Computed values

r2SCAN and HSE06 run on monoclinic AuPd₂F₈ (C2/m, No. 12) finished: static dielectric constant ε0 = 6.7
DFT-r2SCAN run on orthorhombic ZnMg₂F₆ (Pnnm, No. 58) finished: root-mean-square displacement of Mg along one axis at 0 K = 0.051 Å, root-mean-square displacement of Zn along one axis at 0 K = 0.044 Å, root-mean-square displacement of F along one axis at 0 K = 0.060 Å
DFT-r2SCAN run on rhombohedral Ba₂MgB₂O₆ (R3̄m, No. 166), at T = 600 K finished: median mean free path of heat-carrying phonons = 2.9 nm, median vg (heat carriers) = 2.4 km s⁻¹, τ_median of heat-conducting phonons = 1.2 ps
r2SCAN+U run on tetragonal FeMnCaF₆ (P4₂nm, No. 102) finished: root-mean-square displacement of Ca along one axis at 298 K = 0.101 Å, root-mean-square displacement of Mn along one axis at 298 K = 0.095 Å, root-mean-square displacement of Fe along one axis at 298 K = 0.090 Å, root-mean-square displacement of F along one axis at 298 K = 0.129 Å